DFT results

PBEsol gives fluorite-type scandium(II) hydride (+3% biaxial strain in the (001) plane) a softest optical mode frequency at q = 0 (negative if unstable) of 968.9 cm⁻¹.
RPBE predicts that the scandium bismuth aluminum oxide ScBi2AlO6 in R3 has an electron effective mass m* of 0.57 m0.